First-principles data

Compound  Space group  Case  Functional  Remark  Result  lab value
ScF3 (100) facet at its site of sixfold coordination  -  reaction ScCl* + 2 F* → Sc vacancy + ScF2Cl(g) at a top Sc atom (originally bonded to 6 F), 1.62 nm² cell  ωB97M-V//r²SCAN+rVV10  not checked against measurements; includes a rearrangement of the surface; the vacancy's form may be peculiar to r2SCAN+rVV10  E_des of the etch product 4.71 eV  -
orthorhombic Si2 Zr1  Cmcm  (110)-oriented surface, outer planes as cut: Si/Si/Si/Si at depths of 0.0/0.7/1.1/1.8 Å, axes: 3.7 × 14.8 × 3.7 Å  rev-vdW-DF2  not checked against measurements  E_vac − EF 4.99 eV  Si2 Zr1 (Cmcm): work function 3.95 eV
pristine Ru(0001) against a methylated amorphous SiO2 model of SiOCH bearing 2.8 Si-CH3 and 1.4 OH groups per nm²  -  initial uptake of bis(ethylcyclopentadienyl)ruthenium after the inhibitor 1,3-dimethylimidazol-2-ylidene (100 Pa; a full layer wherever it stays), precursor at 10 Pa  transition-state theory on rev-vdW-DF2//r²SCAN+rVV10 (no better than guessing on published processes)  this method missed its lab check on sticking probabilities; first steps on ideal surfaces, not a film's selectivity; one patch of a glass that a learned potential made; the limits are for a further step that takes 1 s or no time; the slab may have a lower form; this approach missed its lab check on selectivity; uptake on Ru(0001) is rough; uptake on SiOCH may be too high  lower bound on log10(r_uptake on Ru(0001) / r_uptake on SiOCH) at 150 °C -12.5; upper bound of log_10(r_Ru(0001)/r_SiOCH), r = uptake rate, at 150 °C -9.6  -
bare rutile-phase TiO2(110) slab  -  etch step COF2(g) → COF (on 1 O) + F (on 1 Ti) (COF2 breaking its C-F bond), 1.15 nm² cell  r²SCAN+rVV10  sensitive to the slab's thickness  r(F-C) at the TS, bond broken 1.53 Å; lower bound on the magnitude of the transition-state imaginary frequency 362 1/cm  -
the gas-phase reaction Ru(CH2CHCHCH2)(PhEt) → Ru(PhEt) + CH2CHCHCH2  -  PhEt: ethylbenzene  a collision-limit estimate on ωB97M(2)//PBE0-D3(BJ) with Lindemann falloff  not checked against measurements; far from the other functionals; the products need a change of spin  log k upper limit (base 10, k in s⁻¹) at 300 °C and 100 Pa N2 -15.6  -
O vacancy with 2 added H atoms near the amorphous HfO2/amorphous In2O3 interface  -  0.0 Å into the amorphous HfO2 from interface 1  HISS  one site in one model; shallow levels aren't counted; the passivant doesn't stay bonded at the defect; a nearby site is lower; a lower state of another sort isn't counted; its depth differs with its charge  equilibrium trap charge state with EF at Ev of a-In2O3 4 e; thermodynamically stable charge state for EF at the a-In2O3 CBM 2 e  -
bare TiN(100)  -  reaction [C5H9O2]* + Ru(EtCp)2 → EtCp* + [C5H9O2]Ru(EtCp)* (Ru(EtCp)2 = bis(ethylcyclopentadienyl)ruthenium) at a full inhibitor layer of pivalic acid (bound by tBuCOOH → C5H9O2* + ½ H2; 3.9 per nm²), less one molecule per cell,, 1.78 nm² cell, gas at 10 Pa  transition-state theory on optB88-vdW//r²SCAN+rVV10  not checked against measurements; a lower path may exist; a structure isn't fully relaxed; from a constrained structure, not a true saddle; its electronic state is in doubt; with estimated vibrations  Arrhenius activation energy at 250 °C, relative to the adsorbed state 7.32 eV; log10 k_fwd (k_fwd in s⁻¹, adsorbed reactant) at 250 °C -57.0  -
reaction C6H6* → cyclo[CCHCHCHCHCH]* + H* on Ru/Si-terminated CsCl-type RuSi(110)  -  -  r²SCAN+rVV10//rev-vdW-DF2  the same calculation in rev-vdW-DF2 missed its lab check; the barrier may be too low, as DFT didn't follow the whole path  ETS − EIS, with the adsorbed reactant as initial state 1.18 eV; ETS relative to the gas-phase reactant 0.35 eV  -
dissociation of adsorbed CH3NH2 into CH2NH2* and H* on Si-terminated NbSi2(10-12)  -  -  optB88-vdW//rev-vdW-DF2  the same calculation in rev-vdW-DF2 missed its lab check  ETS relative to the gas-phase reactant 0.37 eV  -
beta-Si3N4  P63/m  C on N's site next to C on N's site, charge -1, spin 1/2, on the N site with 3 Si at a mean 1.73 Å and the N site with 3 Si at a mean 1.73 Å, about C3h symmetry, nucleus: N with 3 Si at 1.73 to 1.76 Å, 2.94 Å from the atom with the most spin, mean of 6 alike  HSE06  this charge is never the stable one  ¹⁴N HFC principal value Aii (lowest in magnitude) 1.33 MHz; ¹⁴N HFC principal value Aii (second largest in magnitude) 1.37 MHz; ¹⁴N hyperfine A-tensor eigenvalue with the largest absolute value 2.61 MHz; core contribution to A_iso(¹⁴N) -0.27 MHz  -
amorphous mixed oxide of indium, gallium and zinc in the atomic proportions 2:1:1  -  O atom (bonded to 2 In, 1 Ga and 1 Zn; 2.90 Å from the defect) at an O vacancy (charge 0; the missing O was bonded to 2 In and 1 Ga; nearest metals Ga at 1.6 Å, In at 1.9 Å, In at 2.6 Å, Zn at 2.7 Å and Zn at 2.9 Å)  HSE06 on r²SCAN geometries  such values missed their lab check; a learned potential made the glass  oxygen-17 quadrupolar coupling C_Q 3.79 MHz  -
ligand-exchange intermediate for HfI4(g) + AlH3(g) → HfHI3(g) + AlH2I(g)  -  singlet, with both the old and the new bonds  ωB97M-V//ωB97X-D3(BJ)  not checked against measurements  enthalpy relative to the separated reactants at 298 K -110.4 kJ/mol  -
zincblende Si0.5Ge0.5  -  H(i)–Ga(Si) pair, an ordered alloy, charge 0, Cs symmetry  PBEsol at r²SCAN's lattice  -  d(H–Ge) at the defect (64-atom host supercell, 1 k-point) 1.609 Å  -
amorphous InGaZnO4  -  Zn atom (bonded to 4 O; 3.60 Å from the defect) at an O vacancy (charge 0; the missing O was bonded to 2 In and 2 Zn; nearest metals In at 1.7 Å, Zn at 1.8 Å, In at 2.4 Å, Ga at 3.0 Å and Zn at 3.5 Å)  r²SCAN  not checked against measurements; a learned potential made the glass; includes a lasting rearrangement of the glass; with the core hole its sign may differ  initial-state chemical shift of the Zn 1s binding energy from its mean in the defect-free film -0.41 eV; initial-state zinc 1s core-electron binding energy minus that of the same atom without the defect -0.28 eV  -
polar o-phase (Pca21) HfO2 (111) layer between two grounded Rh (111) contacts  -  6 cation planes thick, fcc Rh strained to fit the film, abrupt single-domain model, polarization counted from cubic fluorite, at the interface that the polarization points away from  r²SCAN+rVV10  not checked against measurements  interfacial O–Rh contact density (O in the film, Rh in the electrode) 8.9 per nm²; length of the shortest contact between oxygen in the film and rhodium in the electrode 1.98 Å; ⟨d⟩ of O(film)–Rh(electrode) contacts 2.13 Å; interfacial Hf–Rh contact density (Hf in the film, Rh in the electrode) 33.4 per nm²; length of the shortest contact between hafnium in the film and rhodium in the electrode 2.94 Å; ⟨d⟩ of Hf(film)–Rh(electrode) contacts 3.43 Å  -
amorphous mixed oxide of indium, gallium and zinc in the atomic proportions 3:1:2  -  O atom (bonded to 2 In and 1 Ga; to 2 In, 1 Ga and 1 Zn without the defect; 3.48 Å from the defect) at an O vacancy (charge +2; the missing O was bonded to 1 In, 1 Ga and 2 Zn; nearest metals Zn at 2.0 Å, Zn at 2.3 Å, In at 2.6 Å, Ga at 2.6 Å and In at 3.3 Å)  r²SCAN  such values missed their lab check; a learned potential made the glass  oxygen-17 quadrupolar coupling C_Q 5.00 MHz; quadrupole asymmetry parameter η 0.19  -
V atom substituting for W in a free-standing 2H-WSe2 monolayer at +4% biaxial strain  -  -  HSE06  may be a broken-symmetry spin state; such sites, shapes and spins missed their lab check  N_↑ − N_↓ (q = -1) 0.0 μ_B  -
CuInP2S6-structured CuInP2S6 in the monolayer limit  -  at +1% biaxial strain, in a form with no polar shift, on the polar form's lattice  HSE06 on r²SCAN+rVV10 geometries  not checked against measurements  energy relative to the polar phase 266.51 meV per 10-atom cell  -
BH overlayer on Rh(211)  -  1.07 nm² cell  rev-vdW-DF2  lies above a mixture of thinner and denser layers in rev-vdW-DF2  Φ(θ = 15.0 nm⁻²) 5.27 eV; layer-averaged Bader charge of the adsorbates at a surface density of 15.0 nm⁻² 0.16 e  -
Ti on Ta's site in amorphous Ru37Ta37N26  -  mean over sites  r²SCAN  not checked against measurements; a learned potential made the glass; only 2 sites gave a value; sites were chosen for an easy hop of the host's atom  binding energy to a neighboring Ta vacancy (positive = attractive) -0.08 eV; barrier to jump into a neighbouring Ta vacancy 1.03 eV; activation energy offset from tantalum self-diffusion by vacancy hopping (migration energy difference minus vacancy binding energy) -0.39 eV  -
surface-fluorinated rutile SnO2(110) with F in terminal (4.7 nm⁻²) and bridging (4.7 nm⁻²) sites, plus 2 F in place of each of 2.3 O atoms per nm²  -  1.29 nm² cell  r²SCAN+rVV10  a rebuilt layer, which a real surface needn't reach; sensitive to the slab's thickness  VBM of the upper half of the slab vs. vacuum -9.96 eV; LUMO level of the upper half of the slab relative to vacuum -8.14 eV  -
beta-Ga2O3  C2/m  C on O's site, on the O site with 3 Ga neighbours at a mean 1.91 Å, net spin 0 μB at charge +2 and 1 μB at charge +1, in a metastable form at charge +1  r²SCAN  one charge is never the lowest (negative U); such values missed their lab check  reorganisation energy λ for q = +2, starting at the q = +1 equilibrium geometry 1.29 eV; Huang–Rhys factor in charge state +2, starting from the geometry of charge state +1 33; 1D effective phonon energy ħΩ, charge +2, +2/+1 CCD 34 meV; reorganisation energy λ for q = +1, starting at the q = +2 equilibrium geometry 1.20 eV; Huang–Rhys factor in charge state +1, starting from the geometry of charge state +2 33; 1D effective phonon energy ħΩ, charge +1, +2/+1 CCD 31 meV  -
interstitial C at the asymmetric 52.2° grain boundary (3 -4 0)/(2 -11 10) (Σ75) in CsCl-type NiAl  -  site ranked 98 of 108 from the most stable by a learned potential, 0.81 solute atoms per nm²  r²SCAN  may depend on the cell's size  shortest C-Ni contact 1.77 Å; Voronoi cell volume of the C solute 7.7 Å3  -
aqueous cleavage of the Hf-N bond of Hf(NH2)3-NHHf(NH2)3 (a cluster model of a nitrogen-rich nitride of Hf) by H2O2 (keeping its O-O bond)  -  3 further explicit waters, etchant at 1 mol/L, a path on which the metal first binds the new group  r²SCAN-D4/SMD//B3LYP-D4  this method missed its lab check; includes the metal's uptake of water; the metal may hold too few waters; forms with a further bridge, which can be much lower, were left out  Gibbs energy change ΔG for forming the prereaction complex from the separated reactants at 25 °C -342.9 kJ/mol; activation free energy from the separated reactants to the first transition state (Hf–O bond formation) at 25 °C -333.1 kJ/mol; G(first intermediate) − G(separated reactants) at 25 °C (intermediate with the bond intact and a new non-water group on the metal) -415.1 kJ/mol; ΔG‡(TS2) with respect to the separated reactants for Hf–O bond formation at 25 °C -386.7 kJ/mol; Gibbs free energy of the second intermediate (bond intact, new non-water ligand on the metal) relative to the separated reactants at 25 °C -491.5 kJ/mol; Gibbs free energy change from the separated reactants to the product complex at 25 °C -458.8 kJ/mol  -
aqueous conversion of [FeCl2(OH)(H2O)2] (distorted trigonal bipyramidal, sextet) to [FeCl2(OH)(H2O)] (tetrahedral, sextet)  -  balanced by liquid water  LC-ωPBE-D3(BJ)/SMD//B3LYP-D4 with no outer waters  not checked against measurements  change in standard Gibbs free energy at 25 °C -5.4 kJ/mol  -
Al/Rh-terminated RhAl(110) with an adlayer of Cl atoms  -  1.01 nm² cell  r²SCAN+rVV10//rev-vdW-DF2  not checked against measurements; at best metastable in rev-vdW-DF2  average formation energy per adsorbate at a coverage of 10.9 nm⁻², relative to gas-phase Cl2 -1.68 eV  -
amorphous mixed oxide of indium, gallium and zinc in the atomic proportions 2:2:1  -  Ga atom (bonded to 5 O; 3.00 Å from the defect) at interstitial H (charge -1; as H on metal; nearest metals Ga at 1.7 Å, Zn at 1.8 Å, Zn at 2.7 Å, Ga at 3.0 Å and Ga at 3.1 Å)  LAK on r²SCAN geometries  such values missed their lab check; a learned potential made the glass; usually not the lowest form at this charge; the sign means little, as η is near 1  ⁷¹Ga QCC (C_Q) 14.4 MHz  -
the gas-phase ligand exchange Al(CH3CH(CH3)O)(CH3)2 + Si2H6 → AlH(CH3CH(CH3)O)(CH3) + CH3SiH2SiH3  -  -  ωB97X-D3(BJ)  -  ΔS of reaction at 1 bar and 298 K -1.0 J/(mol K); ZPE contribution to the enthalpy of reaction 1.5 kJ/mol  -
P_Ir in IrSi(011) (Si-terminated, site depth 0.6 Å)  -  axes b < a < c, P relaxes off the site  rev-vdW-DF2  this method missed its lab check on pure metals; reference state: a whole plane shifted sideways, so it may depend on the slab's size  energy of segregation from the corresponding site 3.5 Å deep to this site (negative if favorable) -0.98 eV  -
[Pd(NH2OH)(H2O)3]2+ = [Pd(NH2OH)(OH)(H2O)2]+ + H+ (aqueous)  -  ligand, in any protonation state: hydroxylamine  r²SCAN-D4/SMD//B3LYP-D4 with 12 explicit outer waters  the same calculation in ωB97M-V/SMD missed its lab check; the method's mean absolute error on like measurements is 2.6 log units; a structure keeps a stray imaginary mode  −log₁₀ Ka (T = 25 °C) 1.9  -
2H-MoTe2  P63/mmc  Y on Mo's site  r²SCAN+rVV10 with HSE06 band edges  this method missed its lab check  q_max (stable charge states) 0.00 e  -
La,Si-codoped t-ZrO2 (P42/nmc) with 12.5% La and 6.25% Si on the cation sublattice and 3.12% of O sites vacant for charge compensation  -  stress-free, one quasi-random Zr26La4Si2O62 cell  r²SCAN+rVV10  the tetragonal cell is distorted, and is tetragonal only on average  ECN(La) 7.6; average bond distance of La to its bonded neighbors 2.433 Å; ECN(Zr) 6.6; average bond distance of Zr to its bonded neighbors 2.154 Å; ECN(Si) 4.0; average bond distance of Si to its bonded neighbors 1.642 Å  -